Computed values

1. non-crystalline In-Ga oxide of metal composition In:Ga = 3:1, In atom (bonded to 6 O; 2.64 Å from the defect) at interstitial H (charge -1; as a hydroxyl; nearest metals Ga at 2.3 Å, In at 2.6 Å, In at 2.8 Å, Ga at 3.0 Å and In at 3.3 Å): DFT-r2SCAN (remark: such values missed their lab check, which had only other elements; a learned potential made the glass; the structure isn't a minimum in HSE06; it may ionize in a larger cell; metals trap two of the electrons, and in HSE06 such forms are almost never as stable as charge +1; includes a lasting rearrangement of the glass) quadrupole coupling C_Q of ¹¹⁵In -220 MHz, field-gradient asymmetry η 0.62
2. Si vacancy on the Si termination of C11b-phase MoSi2(112), most stable of the surface-atom displacements tried in the original surface cell: RPBE (remark: the same calculation in r2SCAN missed its lab check on pure metals' adatoms; may depend on the cell's size; this form of the face wouldn't be stable in equilibrium; may not be converged with the cell's size) activation energy of diffusion, formation plus migration (along [11-1], stoichiometric crystal at 300 °C) 1.72 eV, activation energy of diffusion, formation plus migration (across [11-1], stoichiometric crystal at 300 °C) 0.99 eV
3. p(2×2) asymmetric-dimer phase of bare Ge(100), band of the torsion of CH3 bonded to N (4 modes per cell) at the reacting site after the step Hf(NEtMe)4 → Hf(NEtMe)3* + NEtMe*, supercell cross-section 1.3 nm²: r2SCAN+rVV10 (remark: the product may have lower forms) harmonic wavenumber of the band's lowest mode 304 cm-1, harmonic wavenumber of the band's highest mode 362 cm-1
4. hydroxylated α-Al2O3(0001) surface (15.3 bridging OH nm⁻²), reaction Cr(CO)6 → Cr(CO)5* + CO (neutral ligand's displacement), periodic surface cell, 1.37 nm²: r2SCAN+rVV10 (remark: not checked against measurements) adsorption energy before reaction (negative if bound) -0.45 eV, reaction energy (from the separated reactants to the separated products) 0.55 eV, reaction energy (from the separated reactants to the adsorbed products, before desorption) 0.32 eV, desorption energy of the gaseous product 0.23 eV